rhombohedral Li₂MnSn₃O₈ in R3̄m by r2SCAN+U → mass density 5.30 g/cm^3, energy relative to the most stable decomposition products 28 meV per atom